DFT results

Mn2SnS4 (Cmmm), +2.25% [010]/[100] shear strain by DFT (LDA) → electronic density of states near the Fermi level (within about 0.2 eV) 0.086 states/eV per atom, maximum local spin moment 4.177 Bohr magnetons, E(ε) − E(0) 1.185 meV per atom, σ_shear 0.940 GPa
AuAg3 (I4/mmm), biaxially strained by -2% in the (001) plane by vdW-DF3-opt2 → electronic density of states near the Fermi level (within about 0.2 eV) 0.260 states/eV per atom, average vF 13.01 10⁵ m/s
ZrCuGa2 (P4/mmm), 1.5 GPa by DFT (LDA) → electronic density of states near the Fermi level (within about 0.2 eV) 0.341 states/eV per atom, average vF 6.059 10⁵ m/s
HfRhPtZn (I-4m2) by hybrid DFT (HSE06) → electronic density of states near the Fermi level (within about 0.2 eV) 0.228 states/eV per atom, average vF 8.939 10⁵ m/s, arithmetic mean of the Voigt and Reuss shear moduli 79.67 GPa, E_VRH 210.7 GPa, second-order elastic constant C11 252.8 GPa, second-order elastic constant C12 162.1 GPa
TiZn3 (P4/mmm) by HSEsol+SOC → electronic density of states near the Fermi level (within about 0.2 eV) 0.369 states/eV per atom
YNi3Al2 (Cmmm), same cell size and shape as YNi3Ga2 by hybrid DFT (HSE06) → electronic density of states near the Fermi level (within about 0.2 eV) 0.539 states/eV per atom
Ti4CdAg (P4/mmm) by HISS → electronic density of states near the Fermi level (within about 0.2 eV) 0.399 states/eV per atom
AgYAl (P6_3/mmc), same cell size and shape as MgYAl by OFR2 → electronic density of states near the Fermi level (within about 0.2 eV) 0.613 states/eV per atom
HfZr2MoN4 (P2/m) by DFT-PBEsol → electronic density of states near the Fermi level (within about 0.2 eV) 0.321 states/eV per atom
NbCuNi6 (Cmmm), biaxially strained by -1% in the (001) plane by HSE12 → electronic density of states near the Fermi level (within about 0.2 eV) 0.273 states/eV per atom, E(ε) − E(0) 2.464 meV per atom, average in-plane stress (tensile positive) -3.382 GPa
Lu2ZnSb (Amm2) by rSCAN → electronic density of states near the Fermi level (within about 0.2 eV) 0.548 states/eV per atom, average vF 4.292 10⁵ m/s
IrPt (R-3m) by DFT (LDA) → electronic density of states near the Fermi level (within about 0.2 eV) 1.263 states/eV per atom, average vF 4.576 10⁵ m/s